| Crystal | Space group | Case | Functional | Remark | Result |
|---|---|---|---|---|---|
| (100) B2 TiPt surface | - | terminated by a half-occupied layer of Pt over Ti | r2SCAN | - | vacuum work function 4.7 eV |
| Sr2CoO4 | I4/mmm | (101) surface, ending in half a plane of O over Sr | r2SCAN | - | vacuum work function 3.1 eV |
| (110) Ba4P2O surface | Cmce | terminated by Ba over Ba and P, from the bulk band edges | r²SCAN+rVV10 | - | electron affinity (EA) 1.3 eV |
| (110) BiGa2S4 surface | P4/nnc | terminated by a half-occupied layer of Bi over S, from the bulk band edges | r2SCAN | - | electron affinity (EA) 2.8 eV |
| (011) Cu2GeS3 surface | Imm2 | terminated by a half-occupied layer of Cu over S and Cu | r2SCAN | - | vacuum work function 4.3 eV |
| zinc-blende CdSe | F-43m | diffusion of interstitial Se, path: the easiest | r²SCAN+rVV10 on a learned potential's paths | - | Em 0.22 eV |
| BaMg5As4 | P-3m1 | Se_As, site 2d at 1/3 2/3 0.85 | r²SCAN with HSE06 band edges | - | (+/0) level relative to the valence band maximum 1.37 eV; (+/0) level's depth below the conduction band minimum 0.02 eV |
| NaPO3 | P-1 | C_O, site 2i at 0.13 0.91 0.24 | r²SCAN with HSE06 band edges | - | (2+/0) level relative to the valence band maximum 2.24 eV; (2+/0) level's depth below the conduction band minimum 4.96 eV; (0/-) level relative to the valence band maximum 3.77 eV; (0/-) level's depth below the conduction band minimum 3.44 eV; (-/2-) level relative to the valence band maximum 5.57 eV; (-/2-) level's depth below the conduction band minimum 1.63 eV |
| (001) TmFe2Si2 surface | I4/mmm | terminated by a half-occupied layer of Tm over Si | r2SCAN | 4f moments left out | sphere-integrated magnetic moment of the topmost iron atoms 2.50 μ_B |
| (10-1) C30H28Co2N6O10 surface | P-1 | terminated by H (out of CH2) over 3 H (out of C2H3O), C2H2 (out of C3H3), C, 2 N (out of CoHN2), 2 C (out of C2O), CO (out of CNO), 2 H, C (out of CH), H, H, O, H, CH, a half-occupied layer of H, CN (out of CNO), C2O, CoHN2, C, C3H2 (out of C3H3) and C2H3O, from the bulk band edges | HSE06 | - | IP 5.4 eV |
| KCu4As2 | R-3m | (0001) surface, ending in half a plane of K over As | r2SCAN | - | surface energy per unit area 0.5 J/m² |
| ordered Cd0.75Zn0.25Te | P-43m | Te_Zn | HSE06 | - | (-/2-) level relative to the valence band maximum 1.53 eV; (-/2-) level's depth below the conduction band minimum 0.18 eV |
| (110) Ag2GaBS4 surface | I-4 | terminated by S over AgGa, from the bulk band edges | HSE06 | - | IP 6.4 eV |
| (20-1) Sr6Y2Al4O15 surface | C2 | terminated by a half-occupied layer of Sr over O | r2SCAN | - | mean surface energy γ 1.30 J/m²; position of filled surface states above the valence band edge 0.48 eV; onset of empty surface states below the bulk CB edge 1.01 eV; mean tensile surface stress τ (in-plane average) -0.2 N/m |
| Cu2CdGeSe2S2 | Fmm2 | F_S, in the growth that favours it most | r²SCAN with HSE06 band edges | - | defect formation energy E^f for a mid-gap Fermi level 1.15 eV |
| NbCoRuRh | Pmmm | - | r2SCAN | - | nearest-neighbour bond length d(Co–Ru) 2.67 Å; nearest-neighbour bond length d(Nb–Rh) 2.67 Å |